Simulation summary

Q: What does DFT-PBEsol give for AlC2Nb4 (Cmcm)?
A: The compression modulus is 219 GPa.

Q: What does DFT (r2SCAN) give for Mn6GaSnC2 (P4/mmm)?
A: The compression modulus is 104 GPa.

Task: estimate the DFT (r2SCAN) result for Hf4N6Nd (Cmcm).
Answer: compression modulus 225 GPa

Task: estimate the DFT (r2SCAN) result for silver tetracyanoaurate(III) (P2/c).
Answer: compression modulus 21 GPa

Task: estimate the DFT (r2SCAN) result for Ag7Li3Sn2 (Fmmm).
Answer: compression modulus 71 GPa

Task: estimate the DFT (r2SCAN) result for CoLa4Sn8 (Pmm2).
Answer: compression modulus 56 GPa

Task: estimate the DFT (r2SCAN) result for Li4PdSn (P3m1).
Answer: compression modulus 40 GPa

Task: estimate the DFT (r2SCAN) result for AlHf6N (R-3).
Answer: compression modulus 131 GPa

Task: estimate the r2SCAN+rVV10 result for CoIn7As8S32 (I-4).
Answer: compression modulus 23 GPa

Task: estimate the r2SCAN+rVV10 result for Hg8Cd7PtTe8Se8 (P1).
Answer: compression modulus 38 GPa

Q: What does DFT (r2SCAN) give for Ti7SiO16 (Pc)?
A: The compression modulus is 232 GPa.

Task: estimate the DFT (r2SCAN) result for CoFe4 (I4/m).
Answer: compression modulus 186 GPa

Q: What does DFT-PBEsol give for Pd40Sn8TaY7 (I4/mmm)?
A: The compression modulus is 148 GPa.

Task: estimate the DFT (r2SCAN) result for Ga2Mg2N4Sr (Cm).
Answer: compression modulus 129 GPa

Q: What does DFT (r2SCAN) give for Ge5Pt2 (C2/c)?
A: The compression modulus is 123 GPa.

Q: What does DFT (r2SCAN) give for ordered Mg0.5Zn0.5S (P-4m2)?
A: The compression modulus is 68 GPa.

Q: What does DFT (r2SCAN) give for Hf3N4Y (Pm-3m)?
A: The compression modulus is 252 GPa.

Task: estimate the DFT (r2SCAN) result for CaP3Rh4 (P4/mmm).
Answer: compression modulus 167 GPa

Task: estimate the r2SCAN+rVV10 result for GeLa5Sn2 (Pbam).
Answer: compression modulus 50 GPa

Task: estimate the DFT (r2SCAN) result for CrGe2Hf (Pbam).
Answer: compression modulus 112 GPa

Task: estimate the r2SCAN+U result for AgO8S2V (C2/m).
Answer: compression modulus 40 GPa

Q: What does r2SCAN+rVV10 give for lithium zinc nitride (F-43m)?
A: The compression modulus is 132 GPa.

Task: estimate the DFT (r2SCAN) result for PtAs (P-3m1).
Answer: compression modulus 132 GPa

Q: What does r2SCAN+U give for Y5V2O12 (P-1)?
A: The compression modulus is 159 GPa.

Task: estimate the DFT (r2SCAN) result for ordered Sr0.75Ca0.25HfO3 (Pm).
Answer: compression modulus 167 GPa

Q: What does DFT (r2SCAN) give for Al3Fe4Si (I4/mmm)?
A: The compression modulus is 102 GPa.

Q: What does r2SCAN+rVV10 give for In2SnTe (R3m)?
A: The compression modulus is 37 GPa.

Q: What does DFT (r2SCAN) give for B14Ca7Rh20 (Fmmm)?
A: The compression modulus is 196 GPa.

Task: estimate the DFT (r2SCAN) result for NP3Sr6 (R-3).
Answer: compression modulus 36 GPa

Q: What does DFT (r2SCAN) give for NbTa4W4 (I4/mmm)?
A: The compression modulus is 246 GPa.

Task: estimate the DFT (LDA) result for ordered Hf2Ga0.5Al0.5C (P-6m2).
Answer: compression modulus 154 GPa

Task: estimate the DFT (r2SCAN) result for HfB12 (Fm-3m).
Answer: compression modulus 242 GPa